compound, symmetry, theory, result
Cu3HfSe4, "P-43m, no. 215", r²SCAN, "ħω_p (intraband, unscreened) 2.25 eV; lowest-energy plasmon 8.35 eV; solar absorptance α_s (opaque) 77 %; visible transmittance T_vis at a film thickness of 10 nm 89 %; interband ε_2 averaged over 800–2500 nm 3.3"
La2MgSn8, "P4/mmm, no. 123", r²SCAN, "ħω_p (intraband, unscreened) 5.35 eV; minimum principal-axis bare plasma energy ħω_p,min 4.84 eV; lowest-energy plasmon 13.29 eV; plasmonic figure of merit −ε′/ε″ at 633 nm 0.98; solar absorptance α_s (opaque) 24 %; visible transmittance T_vis at a film thickness of 10 nm 22 %"